Computed values

## Nb₂TaC₃ (space group No. 139), (001) surface plane
DFT (r2SCAN) results
remark: on the TaC side of (001), O next to Ta, H to C and Ta
ΔE‡_diss(H₂O*, r²SCAN): 0.60 eV
E_TS for H₂O dissociation in r2SCAN: -0.07 eV

## TiV5W3Ag (space group Cmme), (001) surface
RPBE results
DFT-RPBE adsorption energy E_ads of O: 1.99 eV

## Sn₃₂PbS₇F₄₈ (space group No. 146)
optB86b-vdW results
density: 5.07 g/cc
ΔE vs. competing phases: 75 meV/atom

## WTaAuO₆ (space group No. 20), (010) surface plane, on: cation
DFT (r2SCAN) results
E_ads(H₂O) on a metal or metalloid ion: -0.92 eV
E_ads(NH₃) on a metal or metalloid ion: -1.59 eV
E_ads(H₂O) − E_ads(NH₃) on a metal or metalloid ion: 0.68 eV

## AgHf₂Te (space group No. 129)
DFT (r2SCAN) results
density: 10.80 g/cc
ΔE vs. competing phases: -2 meV/atom
cohesion energy: 4.97 eV per atom
density of states at the Fermi level: 0.22 per eV per atom

## SnMgCa₃Te₅ (space group No. 186)
r2SCAN+rVV10 results
density: 4.85 g/cc
cohesion energy: 3.83 eV per atom

## Ca₂Si₃O₈ (space group No. 14)
DFT (r2SCAN) results
density: 2.83 g/cc
ΔE vs. competing phases: 48 meV/atom
cohesion energy: 6.32 eV per atom

## Pt7Sb (space group Fm-3m)
r2SCAN+rVV10 results
net spin moment: 0.00 μ_B/atom

## RbFe(CO3)(SeO3) (space group R3)
r2SCAN+U+rVV10 results
maximum on-site magnetic moment: 4.03 μ_B
saturation magnetization: 0.00 T
FM stabilisation energy against the most favourable competing order: -13 meV per magnetic atom

## PdBaS (space group No. 63)
DFT (r2SCAN) results
net spin moment: 0.00 μ_B/atom

## KGaO2 (space group Pbca)
DFT (r2SCAN) results
hole self-trapping energy: 0.77 eV
separation between the STH level and the top of the valence band: 1.98 eV

## ZnAgCsGeP₄ (space group No. 82)
r2SCAN+rVV10 results
density: 4.23 g/cc
ΔE vs. competing phases: 119 meV/atom
cohesion energy: 3.22 eV per atom